{"formula": "Ru2P", "sg": "Pnma", "case": "(210) surface", "xc": "RPBE", "dissociative adsorption barrier of gas-phase H2O (RPBE) [eV]": 0.52, "DFT-RPBE H2O dissociation barrier relative to the adsorbed molecule [eV]": 0.73, "E_TS for H2O dissociation in RPBE [eV]": 0.52, "RPBE molecular adsorption energy of H2O [eV]": -0.21, "final-state energy E_FS for H2O dissociation (adjacent fragments, RPBE) [eV]": 0.20}
{"formula": "PtAu (0001)", "sg": "R-3m, rhombohedral", "xc": "RPBE", "dissociative adsorption barrier of gas-phase H2O (RPBE) [eV]": 1.02, "E_TS for H2O dissociation in RPBE [eV]": 1.02, "final-state energy E_FS for H2O dissociation (adjacent fragments, RPBE) [eV]": 0.89}
{"formula": "Pt5Au (001)", "sg": "P4/mmm, tetragonal", "xc": "RPBE", "dissociative adsorption barrier of gas-phase H2O (RPBE) [eV]": 0.75, "E_TS for H2O dissociation in RPBE [eV]": 0.75, "final-state energy E_FS for H2O dissociation (adjacent fragments, RPBE) [eV]": 0.15}